Simulation summary

Ga2 Nb3 (P4/mbm) (at the lattice parameters of Zr<sub>3</sub>Ga<sub>2</sub>) was studied in PBEsol, where its mean distance to the closest neighbouring atom equals 2.718 Å and its average distance from the Nb site to the atoms in its nearest-neighbour shell equals 2.978 Å.
Within PBE, Al2 Ni1 (Immm) (strained +1.2% in shear between [010] and [001]) is found to have a mean distance to the closest neighbouring atom of 2.547 Å, a min. Ni–1NN distance of 2.572 Å and a longest Ni bond length in the first coordination shell of 2.730 Å.
Within PBEsol, ordered NiGe<sub>0.5</sub>Si<sub>0.5</sub> (P2<sub>1</sub>/m) (+1.6% (100) biaxial strain, out-of-plane dimension fixed) is found to have a mean distance to the closest neighbouring atom of 2.306 Å, a min. Ge–1NN distance of 2.349 Å and a longest Ge bond length in the first coordination shell of 2.818 Å.
Within r²SCAN+D3(BJ), Nb1 S2 Se2 Sn1 (Cm) (strained +5.4% in shear between [010] and [100]) is found to have a mean distance to the closest neighbouring atom of 2.484 Å, a min. Se–1NN distance of 2.528 Å and a longest Se bond length in the first coordination shell of 2.794 Å.
Within PBEsol, copper gallium diselenide (P4/mmm) (uniaxial strain ∥ [001]: +3%, transverse dimensions constant) is found to have a mean distance to the closest neighbouring atom of 2.617 Å, a min. Cu–1NN distance of 2.617 Å and a longest Cu bond length in the first coordination shell of 2.660 Å.
Within r2SCAN, Au1 Th1 (Cmcm) (+3% (001) biaxial strain, out-of-plane dimension fixed) is found to have a mean distance to the closest neighbouring atom of 3.057 Å, a min. Au–1NN distance of 2.968 Å and a longest Au bond length in the first coordination shell of 3.370 Å.
Cu2FeGeS4 (Fmm2) (+1.5% shear strain between [010] and [001]) was studied in PBE, where its mean distance to the closest neighbouring atom equals 2.296 Å, its min. Fe–1NN distance equals 2.292 Å and its longest Fe bond length in the first coordination shell equals 2.302 Å.
ZrVSi (P4/nmm) (+1.5% shear strain between [001] and [100]) was studied in PBE, where its mean distance to the closest neighbouring atom equals 2.606 Å, its min. V–1NN distance equals 2.546 Å and its longest V bond length in the first coordination shell equals 2.612 Å.
Within PBE, ordered Hf<sub>0.375</sub>Ti<sub>0.625</sub>Si (Pm) (+1.5% (001) biaxial strain, out-of-plane dimension fixed) is found to have a mean distance to the closest neighbouring atom of 2.544 Å, a min. Ti–1NN distance of 2.562 Å and a longest Ti bond length in the first coordination shell of 2.837 Å.
Hf4S5SeTe2 (P3m1) (on the lattice of Mo4S5SeTe2) was studied in rev-vdW-DF2, where its mean distance to the closest neighbouring atom equals 2.564 Å and its mean Hf-site bond distance (CN = 6) equals 2.612 Å.
Within PBE, F6 Ni1 Ti1 (Fm-3m) (at the lattice parameters of NiZrF<sub>6</sub>) is found to have a mean distance to the closest neighbouring atom of 1.948 Å and a mean Ti-site bond distance (CN = 6) of 1.925 Å.
Co1 P1 W1 (Pnma) (uniaxial strain ∥ [010]: +1%, transverse dimensions constant) was studied in r2SCAN, where its mean distance to the closest neighbouring atom equals 2.232 Å, its min. Co–1NN distance equals 2.168 Å and its longest Co bond length in the first coordination shell equals 2.335 Å.
A two-dimensional crystal of ordered TaWS<sub>2</sub>Te<sub>1.5</sub>Se<sub>0.5</sub> was studied in PBEsol, where its mean distance to the closest neighbouring atom equals 2.505 Å, its thickness between the outermost atoms equals 3.429 Å, its a equals 6.752 Å, its length of lattice vector b equals 11.72 Å and its mean Ta-site bond distance (CN = 6) equals 2.587 Å.
Mo3 Re1 S6 Se2 (P3m1) (strained +4.5% in shear between [1-100] and [11-20]) was studied in r²SCAN+D3(BJ), where its mean distance to the closest neighbouring atom equals 2.402 Å, its min. S–1NN distance equals 2.353 Å and its longest S bond length in the first coordination shell equals 2.428 Å.
Within PBE, ordered In<sub>0.5</sub>GaAl<sub>0.5</sub>O<sub>3</sub> (Cm) (strained +0.75% in shear between [001] and [010]) is found to have a mean distance to the closest neighbouring atom of 1.875 Å, a min. Ga–1NN distance of 1.830 Å and a longest Ga bond length in the first coordination shell of 2.186 Å.
Within PBE, InBSb2 (P-4m2) (+2% biaxial strain in the (001) plane, other dimensions held) is found to have a mean distance to the closest neighbouring atom of 2.533 Å, a min. Sb–1NN distance of 2.437 Å and a longest Sb bond length in the first coordination shell of 2.437 Å.